Computed values

With optB88-vdW, we obtain for lutetium scandium indium sulfide (LuScIn4S8) (C2/m, monoclinic) (under biaxial strain of -2% in the (010) plane) a near-Fermi-level density of states (DOS, window half-width ≈ 0.4 eV) of 0.389 states/eV per atom. With HISS, we obtain for La2Al2Se (C2/m) a near-Fermi-level density of states (DOS, window half-width ≈ 0.4 eV) of 0.305 states/eV per atom. With DFT (PBEsol), we obtain for ZrScPd4Zn6 (I4mm) a near-Fermi-level density of states (DOS, window half-width ≈ 0.4 eV) of 0.542 states/eV per atom, a largest normal-mode wavenumber at the simulation cell's Brillouin-zone center of 231.7 1/cm and a ΔH_mix relative to ScPd2Zn3 (P4mm) and ZrPd2Zn3 (P4mm) of 10.46 meV/atom. With optB88-vdW, we obtain for TaNb3PN3 (Cm) a near-Fermi-level density of states (DOS, window half-width ≈ 0.4 eV) of 0.139 states/eV per atom.